First-principles data

compound & case & theory & remark & total ionisation cross section σ$_{ion}$ for 8 eV electrons [Å²] & total ionisation cross section σ$_{ion}$ for 10 eV electrons [Å²] & total ionisation cross section σ$_{ion}$ for 12 eV electrons [Å²] & total ionisation cross section σ$_{ion}$ for 15 eV electrons [Å²] & total ionisation cross section σ$_{ion}$ for 20 eV electrons [Å²] & total ionisation cross section σ$_{ion}$ for 30 eV electrons [Å²] \\
\hline
gaseous YH2 & name: yttrium dihydride & binary-encounter-Bethe (BEB) theory on G0W0 levels//ωB97X-D3(BJ) & not checked against measurements & 0.544 & 1.23 & 2.46 & 3.99 & 5.61 & 6.95 \\